{"compound": "ZrHfO₄", "space_group": "Pc, #7", "system": "substitutional W impurity at the Hf site paired with an O vacancy (W_Hf–V_O), polar orthorhombic phase, Hf and Zr in alternate (001) planes, charge -2, on the O site with 2 Zr at 2.04 to 2.16 Å and 1 Hf at 2.13 Å, atom: W with 5 O at 2.04 to 2.36 Å and 1 Zr at 2.70 Å, part of the defect", "method": "HSE06 ΔSCF on r2SCAN geometries", "remark": "such values missed their lab check, which had only other elements", "W 4f BE shift referenced to the tungsten-on-hafnium defect with charge +2 [eV]": -6.01}
{"compound": "1L WSe₂ covered by amorphous HfO₂", "system": "W atom (bonded to 5 Se at 2.48 to 2.53 Å and 1 W at 3.14 Å; 2.6 Å from the defect's centre; 3.1 Å into the monolayer WSe2 from the other interface) at a Se vacancy (charge -2; 1.6 Å into the monolayer WSe2 from the interface) in a stack", "method": "r2SCAN ΔSCF on HSE06+D3(BJ) geometries", "remark": "atoms' shifts narrowly missed their lab check; one small model of the interface", "change in the same atom's W 4f binding energy on introducing the defect [eV]": -1.29}
{"compound": "2H-WSe₂", "system": "substitutional Ta impurity at the W site paired with a Se vacancy (Ta_W–V_Se), 2H polytype, at the measured lattice, charge -1, atom: W with 5 Se at 2.50 to 2.54 Å and 1 Ta at 3.09 Å, 2.5 Å from the defect", "method": "HSE06 ΔSCF on r2SCAN geometries", "remark": "such values missed their lab check, which had only other elements", "change in tungsten 4f binding energy from its perfect-crystal value [eV]": -0.53}
{"compound": "orthorhombic Hf0.5Zr0.5O2 between W(001) electrodes", "system": "W atom (bonded to 1 N at 1.90 Å and 9 W at 2.66 to 3.40 Å; bonded to the added N; in the electrode's outer plane that the polarization points away from) at N on O's site (1.8 Å into the orthorhombic Hf0.5Zr0.5O2 from the electrode's outer plane that the polarization points away from) in a stack", "method": "r2SCAN ΔSCF", "remark": "atoms' shifts narrowly missed their lab check; one small model of the interface", "change in the same atom's W 4f binding energy on introducing the defect [eV]": 0.17}
{"compound": "metal-insulator-metal stack (amorphous Al₂O₃, W(110) electrodes, O excess of 6.2 atoms/nm²)", "system": "W atom (bonded to 2 O at 2.02 to 2.10 Å and 7 W at 2.67 to 3.20 Å; bonded to the added O; in the electrode's outer plane) at interstitial O (1.3 Å outside the electrode's outer plane) in a stack", "method": "r2SCAN ΔSCF", "remark": "atoms' shifts narrowly missed their lab check; one small model of the interface; the stack has a lower, rebuilt form", "change in the same atom's W 4f binding energy on introducing the defect [eV]": 0.58}
{"compound": "monoclinic HfO2", "space_group": "P21/c", "system": "C on O's site next to W on Hf's site, charge +2, on the O site with 3 Hf at 2.04 to 2.14 Å, atom: W with 1 C at 1.88 Å and 6 O at 1.99 to 2.14 Å, part of the defect", "method": "PBEsol ΔSCF on r2SCAN geometries", "remark": "such values missed their lab check, which had only other elements", "W 4f BE shift referenced to the tungsten-on-hafnium defect with charge +2 [eV]": -1.86}